DFT results

Within HSE06, Te-for-Ge/Si substitution at the NiSi$_{0.5}$Ge$_{0.5}$(10-1)/Si$_{0.5}$Ge$_{0.5}$(111) heterointerface (1.88 × 10¹⁴ atoms per square centimeter) (remark: an idealized interface; the same calculation in r2SCAN failed its lab check) is found to have an energy at the Ge site in bulk Si$_{0.5}$Ge$_{0.5}$ relative to the main interface site of 2.46 eV, an E(Ge site, Si$_{0.5}$Ge$_{0.5}$ atomic layer 3) − E(main interface site) of 1.54 eV, an energy of the Ge-site substitutional defect in the first atomic layer on the NiSi$_{0.5}$Ge$_{0.5}$ side, relative to the primary interface site of 0.00 eV and an energy at the Ge site in bulk NiSi$_{0.5}$Ge$_{0.5}$ relative to the main interface site of 1.41 eV. Within r2SCAN, a crystalline Cd$_3$Pd gate on HfO$_2$ (remark: a learned potential made the glass) is found to have a metal work function after separation from the dielectric of 4.051 eV and a work of adhesion W$_{ad}$ for rigid separation of 0.768 J/m2. the 4H-SiC (0001)–Pt$_2$Te$_3$ interface was studied in r2SCAN, where its interface energy per unit area equals 0.73 J/m2. SrIn$_2$P$_2$ (0001) (P6$_3$/mmc) covered by V$_2$AlC (0001) (P6$_3$/mmc) was studied in r²SCAN+rVV10 (remark: this method failed a lab check: work of separation), where its ideal work of separation (W$_{sep}$) equals 2.83 J/m2.